Calculated properties

Calculations on Cu at the (221)[1-10] Σ9 STGB of fcc Rh (1.15 solute atoms per nm²) with RPBE (remark: the same calculation in r2SCAN missed its lab check) yield a segregation energy from its most stable site in bulk Rh (negative if bound) (most stable site) of -0.11 eV.